DFT results

r²SCAN with HSE06 band edges run on γ-Si3N4 [Fd-3m], interstitial N (remark: further charges may be stable) finished: transition level (+3/+1) above E_v = 1.46 eV, transition level (+3/+1) below E_c = 3.29 eV, donor level (+1/0) above E_v = 1.92 eV, donor level (+1/0) below E_c = 2.83 eV, acceptor level (0/-1) above E_v = 2.61 eV, acceptor level (0/-1) below E_c = 2.14 eV